compound  space group  system  theory  remark  result
SrZnSn  P6$_3$/mmc  $\mathrm{Mg_{Zn}}$ defect, 1 of 8 replaced  vdW-DF2  -  N(E) within ~0.4 eV of E$_F$ 0.227 states/eV per atom
ZnRu$_7$Si$_8$  I4/mmm  small pair separation  HSE06  -  N(E) within ~0.4 eV of E$_F$ 0.188 states/eV per atom
Nb$_{11}$W$_5$  Pm$\bar{3}$m  neutral $\mathrm{Va_{W}}$ defect (site 2 of 3), 32-atom supercell  r²SCAN+SOC  -  N(E) within ~0.4 eV of E$_F$ 1.020 states/eV per atom
TaMoS3Se  R3m  -  HISS  -  N(E) within ~0.4 eV of E$_F$ 0.301 states/eV per atom
Sc$_3$Ge$_4$  Cmcm  neutral $\mathrm{Ge_{Sc}}$ defect (8-fold site), 42-atom supercell  HSE12s  -  N(E) within ~0.4 eV of E$_F$ 0.298 states/eV per atom
Y$_8$C$_3$NSe$_4$  R$\bar{3}$m  $\mathrm{Te_{Se}}$ defect (site 1 of 2), 1 of 8 replaced  r2SCAN  -  N(E) within ~0.4 eV of E$_F$ 0.172 states/eV per atom
LaIn$_2$S$_4$  Cmmm  -  HSE06  -  N(E) within ~0.4 eV of E$_F$ 0.132 states/eV per atom
ScNbAs  P4/nmm  -  PBEsol  -  N(E) within ~0.4 eV of E$_F$ 0.633 states/eV per atom
Ta2GaC MAX phase  P63/mmc  Ir substituting for Ta, 1 in 16  WC  -  N(E) within ~0.4 eV of E$_F$ 0.366 states/eV per atom
ZrNbSb  Pnma  -  r2SCAN  -  N(E) within ~0.4 eV of E$_F$ 0.453 states/eV per atom
La$_6$Rh$_2$CoPt  R3  $\mathrm{Ag_{Rh}}$ defect (next to 1 Co and 6 La), 1 of 8 replaced  r2SCAN  -  N(E) within ~0.4 eV of E$_F$ 0.745 states/eV per atom
PtCu2Al  C2/m  -  TASK  -  N(E) within ~0.4 eV of E$_F$ 0.275 states/eV per atom
HfTa$_4$Sb$_4$  I4/m  -  LDA  -  N(E) within ~0.4 eV of E$_F$ 0.488 states/eV per atom
In$_2$Al$_4$N$_3$P$_3$  P1  $\mathrm{Cd_{In}}$ defect (site 1 of 2), 1 of 4 replaced  PBEsol  -  N(E) within ~0.4 eV of E$_F$ 0.161 states/eV per atom
La$_3$PSe$_2$  C2/m  -  BEEF-vdW  -  N(E) within ~0.4 eV of E$_F$ 0.551 states/eV per atom
VW  Pm$\bar{3}$m  -  WC  -  N(E) within ~0.4 eV of E$_F$ 0.904 states/eV per atom
Pt$_3$In$_2$  P6$_3$/mmc  $\mathrm{Sn_{In}}$ defect (site 1 of 3), 1 of 16 replaced  AM05  -  N(E) within ~0.4 eV of E$_F$ 0.228 states/eV per atom
Mo$_2$CrMn$_3$  R$\bar{3}$m  -  HSE12s  doubtful: the cell isn't fully relaxed  N(E) within ~0.4 eV of E$_F$ 0.736 states/eV per atom
TlSe-type In$_{0.5}$Ga$_{0.5}$Se  I4/mcm  -  LDA  -  N(E) within ~0.4 eV of E$_F$ 0.152 states/eV per atom
LaPtAs  P6$_3$/mmc  neutral $\mathrm{Va_{La}}$ defect, 24-atom supercell  HSE06  -  N(E) within ~0.4 eV of E$_F$ 0.278 states/eV per atom
PtAu  P4/nmm  neutral $\mathrm{Pt_{Au}}$ defect, 36-atom supercell  HSE06  -  N(E) within ~0.4 eV of E$_F$ 0.590 states/eV per atom
Ba$_2$CaRuO$_6$  Fm$\bar{3}$m  $\mathrm{Cd_{Ca}}$ defect, 1 of 4 replaced  PBEsol  not the ground state  N(E) within ~0.4 eV of E$_F$ 0.409 states/eV per atom; near-E$_F$ spin polarization 60.17 %; cell spin magnetic moment 7.763 Bohr magnetons; highest spin magnetic moment among all atomic sites 1.038 Bohr magnetons
Ta$_4$Cr$_3$C$_7$  R3  -  PBEsol  -  N(E) within ~0.4 eV of E$_F$ 0.512 states/eV per atom; near-E$_F$ spin polarization 25.40 %; highest spin magnetic moment among all atomic sites 1.503 Bohr magnetons
NbMoSn$_4$  I4/mcm  -  HISS  -  N(E) within ~0.4 eV of E$_F$ 0.422 states/eV per atom
Mg$_4$Ag$_3$Ge  R$\bar{3}$m  neutral $\mathrm{Va_{Ge}}$ defect, 32-atom supercell  HISS  -  N(E) within ~0.4 eV of E$_F$ 0.256 states/eV per atom
Cr$_9$Ru$_4$  R$\bar{3}$m  $\mathrm{Pt_{Ru}}$ defect (16-fold site), 1 of 16 replaced  HISS  -  N(E) within ~0.4 eV of E$_F$ 0.467 states/eV per atom
Ti$_6$In$_2$N  P$\bar{3}$m1  neutral $\mathrm{O_{i}}$ defect, 27-atom supercell  HISS  -  N(E) within ~0.4 eV of E$_F$ 0.629 states/eV per atom
V$_4$Cr$_3$Ru  Pmmm  -  PBEsol+SOC  -  N(E) within ~0.4 eV of E$_F$ 0.685 states/eV per atom
In$_6$AlP$_3$As$_4$  Cm  neutral $\mathrm{Va_{In}}$ defect (site 4 of 6), 42-atom supercell  r2SCAN  doubtful: the cells may differ in a second way, such as a distortion that only some of them made, so their differences needn't come from the stated change  N(E) within ~0.4 eV of E$_F$ 0.414 states/eV per atom
MgHf$_2$C  R$\bar{3}$m  -  r2SCAN  -  N(E) within ~0.4 eV of E$_F$ 0.413 states/eV per atom
Tl$_2$CuNiF$_6$  P4/mmm  -  HSE06  not the ground state; doubtful: it relaxed to a cell whose proportions differ from the given one's by over 8%  N(E) within ~0.4 eV of E$_F$ 0.001 states/eV per atom; highest spin magnetic moment among all atomic sites 1.813 Bohr magnetons
LaIrPdAs$_2$  P4/nmm  $\mathrm{Sn_{As}}$ defect (5-fold site), 1 of 16 replaced  GAM  doubtful: the differences between the cells may be largely numerical noise or rounding  N(E) within ~0.4 eV of E$_F$ 0.509 states/eV per atom